First-principles data

Formula	System	Method	Remark	E(initial) w.r.t. isolated passivated site (q = 0) + gas-phase HF [eV]	E$_{TS}$ − [E(neutral passivated site) + E(HF, gas)] [eV]	ΔE of the final state (reference: passivated site alone at q = 0 and free HF) [eV]	ΔE of reaction, isolated reactants to isolated products [eV]
a Si dangling bond (backed by two Si and one O) near the interface of HfSiO4 on Si(001)	0.7 Å into the Si from interface 1, the upper (001) face of Si against HfSiO4, total charge 0, reaction: Si-H + HF → Si-F + H2	DFT (r2SCAN)	one path at one site in one model; not checked against measurements	-0.01	0.47	-1.01	-1.27